Computed values

When a neutral iridium-on-indium antisite (Ir_In) in Ir7In (space group #225) (simulation box of 32 atoms) is calculated with PBEsol, the density of states N(E) averaged over approximately E_F ± 0.4 eV is 0.855 states/eV per atom.
We ran revM11 on CdNiC2O6 (space group #148) and found that its computed maximum gap around the Fermi energy is 10.94 eV, its computed occupied-unoccupied gap is 10.94 eV and its largest local spin magnetic moment μ_spin is 1.770 μB.